Compound & Symmetry & Case & Functional & Remark & Result \\
\hline
ZrTi$_3$O$_8$ & Cm, monoclinic & pressurized to 20 GPa & hybrid DFT (HSE06) & - & calculated minimum direct band gap 4.088 eV \\
Pd$_6$GeSi$_2$ & P-62m, hexagonal & - & r²SCAN+rVV10 & doubtful: it includes the strain energy of another functional's geometry & E$_{form}$ -0.62 eV/atom \\
SnSiO$_4$ & I4$_1$md, tetragonal & - & DFT (r2SCAN) & doubtful: it includes the strain energy of another functional's geometry & E$_{form}$ -2.26 eV/atom \\
CoNiGeSi & P2$_1$, monoclinic & -1.5% (100) biaxial strain & DFT-LDA & - & N(E$_F$) 0.442 states/eV per atom; E$_{strained}$ − E$_{unstrained}$ 4.936 meV/atom; mean in-plane stress σ$_∥$ (positive = tensile) -4.747 GPa \\